Computed values

Calculations on WNi6Sn (space group P4/mmm, tetragonal) with BEEF-vdW yield an E_form of -0.10 eV atom⁻¹.